## (110)-oriented normal spinel SnMg2O4 surface in Fd-3m, cubic
DFT (r2SCAN) results
surface energy: 1.67 J/m²

## GeSiB2As4O13 in P1, gap: HSE06, wavelength: 589, thickness: 500
r2SCAN with independent particles and HSE06's gap, where absorption reaches 1 per μm results
absorption onset (α = 1 μm⁻¹): 5.83 eV

## CuBiO2 in P2_1/m, monoclinic
hybrid DFT (HSE06) results
calculated band-gap energy: 1.83 eV

## (100)-oriented TaKSb2O6 surface in Pa-3, cubic
r2SCAN+U results
surface energy: 0.60 J/m²

## ThPbTe3 in Fddd, orthorhombic, temperature: 600, bands: hse06, carriers: holes, doping: 19
phonons at Γ and the response to a field (r2SCAN) results
static dielectric constant used in AMSET: 23.5
effective polar-optical-phonon (POP) energy: 14 meV

## Nb3NiBiPb3O13 in Cc, monoclinic, temperature: 300
DFT (r2SCAN) results
remark: without scattering by spins
lattice contribution to the thermal conductivity at 300 K, maximized over direction (Boltzmann equation, r2SCAN functional): 1.02 W m-1 K-1
direction-averaged phonon thermal conductivity of the isotopically pure crystal at 300 K from the Boltzmann transport equation with r2SCAN: 0.94 W m-1 K-1
lattice thermal conductivity κa at 300 K from r2SCAN BTE calculations: 0.90 W m-1 K-1
phonon thermal conductivity along b at 300 K from r²SCAN Boltzmann transport calculations: 0.89 W m-1 K-1
c-axis phonon thermal conductivity κph at T = 300 K (Boltzmann transport equation, r²SCAN meta-GGA): 1.01 W m-1 K-1

## Zr3Y4O12 in P-1, triclinic
DFT (r2SCAN) results
magnetization M: 0.00 μ_B/atom

## Al2Si7C7N2 in Pmn2_1, orthorhombic
DFT (r2SCAN) results
G: 183 GPa
Young modulus: 431 GPa

## PdRb4 in Pmmn, orthorhombic
r2SCAN+rVV10 results
formation energy: 0.07 eV atom⁻¹

## Nb2AcO6 in P4/mmm, tetragonal
DFT (r2SCAN) results
mean atomic volume: 14.3 A^3/atom

## NiCoMnSi in F-43m, cubic
DFT (r2SCAN) results
max. atomic moment: 3.55 μ_B
saturation magnetization: 1.50 T
Fermi-level spin polarization magnitude: 7 %
energy of the lowest non-ferromagnetic order relative to the ferromagnetic state: 103 meV per magnetic atom

## Zn4Pt in P2_13, cubic
G₀W₀@r2SCAN results
G0W0 quasiparticle lifetime of electrons 2 eV above the Fermi level: 15.0 fs
electron IMFP at 2 eV (G0W0): 9.1 nm
electron IMFP at 5 eV (G0W0): 2.4 nm
τh at 2 eV (G₀W₀): 10.6 fs
G0W0 hole inelastic mean free path at 2 eV: 4.0 nm